{"compound": "MgZnO2 (Pmc21) with Nb on 3.12% of the Zn sites (6.6×10²⁰ cm⁻³)", "system": "ordered alloy, periodic array of neutral dopants, at the undoped r2SCAN lattice, no spin-orbit coupling", "method": "r2SCAN meta-GGA", "remark": "not checked against measurements", "mean energy of the second-lowest majority-spin Nb d level in the conduction band (above the valence band edge) [eV]": 4.90, "bottom of the second-lowest majority-spin Nb d level in the conduction band (above the valence band edge) [eV]": 4.79, "top of the second-lowest majority-spin Nb d level in the conduction band (above the valence band edge) [eV]": 5.10, "filling of the second-lowest majority-spin Nb d level in the conduction band [%]": 0.0, "share on Nb of the second-lowest majority-spin Nb d level in the conduction band [%]": 54}